optB88-vdW run on HfZr2S2TeSe3 [Cm] (remark: doubtful: it includes the strain energy of another functional's geometry) finished: enthalpy of mixing ΔH_mix from the Cm end members HfZr2S2Se4 and HfZr2S2Te4 = 2.846 meV atom⁻¹